DFT results

crystal & case & functional & remark & result \\
\hline
Ca and Nb co-doped wurtzite GaN (25% and 12.5% of cation sites, respectively) & fully relaxed, single Ga$_{30}$Ca$_{12}$Nb$_{6}$N$_{48}$ SQS, single domain & r2SCAN+rVV10 & functionals disagree widely & clamped-ion piezoelectric constant e33 -0.79 C/m²; internal-strain part of the piezoelectric constant e33 1.06 C/m² \\
wurtzite ZnO with Zr on 4.17% of the cation sites and compensating vacancies on 4.17% of the cation sites & stress-free, one quasi-random Zn44Zr2O48 cell, single domain & r2SCAN+rVV10 & - & clamped-ion piezoelectric constant e33 -0.60 C/m²; internal-strain part of the piezoelectric constant e33 1.87 C/m²; clamped-ion elastic constant C33 305 GPa \\